At the GGA-PBEsol level, RhCu5 (Cmmm) (+3.6% shear strain between [100] and [001]) (remark: without LO-TO splitting) shows a highest-frequency Γ mode without LO–TO splitting of 269 1/cm. At the MEAM (force field) level, Pt$_3$Co (No. 221) ((001) in-plane biaxial strain of -3%) (remark: without LO-TO splitting) shows a highest-frequency Γ mode without LO–TO splitting of 226 1/cm. At the HISS level, MnPt$_2$Fe (No. 12) (remark: doubtful: the cell isn't fully relaxed) shows a theoretical energy gap of 0.0 eV. According to SevenNet-l3i5 (machine-learned potential), Cu$_2$CaTe$_2$ (No. 164) has a lowest Γ-point phonon frequency excluding acoustic modes (imaginary reported as negative) of 29.27 1/cm. According to GGA-PBEsol, ZnCaP (No. 12) (remark: without LO-TO splitting) has a highest-frequency Γ mode without LO–TO splitting of 289 1/cm. At the SevenNet-l3i5 (machine-learned potential) level, AlHg$_3$La (No. 107) ((001) in-plane biaxial strain of +0.5%) shows a V/N of 25 Å³/atom. At the MACE-MPA-0 (machine-learned potential) level, Bi$_3$AgO$_6$ (No. 10) shows a V/N of 16 Å³/atom. According to SOGGA, TiTa$_3$C$_4$ (No. 47) has a formation energy of -0.8 eV/atom. At the PBEsol+SOC level, AuO2F6 (P-1) (at 1 GPa) shows a magnetic moment of 0.1 Bohr magnetons per atom. According to r²SCAN, La$_6$Sb$_3$Se$_2$S (No. 12) (uniaxial strain ε = +3% along [010]) has a unit cell dimension a of 14.09 Å, a b-axis length of 6.519 Å, a length of lattice vector c of 8.909 Å, a density ρ of 5.937 g/cc, a mean nearest-neighbour distance of 3.125 Å and a smallest first-neighbour distance of lanthanum of 3.082 Å. At the SevenNet-l3i5 (machine-learned potential) level, CaRhSn5 (P4/mmm) shows an elastic modulus C$_{44}$ of 8.78 GPa, a VRH Poisson's ratio of 0.414, an isotropic aggregate V$_P$ of 3.289 km s⁻¹, an aggregate shear-wave velocity V$_S$ of 1.262 km s⁻¹ and a Debye temperature (elastic) of 146.4 K. At the r²SCAN+SOC level, Sn2PbSi (P-6m2) (-2% uniaxial strain along [0001]) shows a V/N of 32 Å³/atom. At the r²SCAN+rVV10 level, AlCuNi$_2$ (No. 47) shows a V/N of 11 Å³/atom. At the HSE level, CuRh$_2$Mo (No. 47) shows a formation energy of -0.2 eV/atom. According to HSE, Li$_2$CsAs (No. 166) has a theoretical energy gap of 1.1 eV. According to r²SCAN, Cs$_3$Fr$_3$H$_2$Cl$_4$ (No. 12) has a theoretical minimum vertical band gap of 3.315 eV.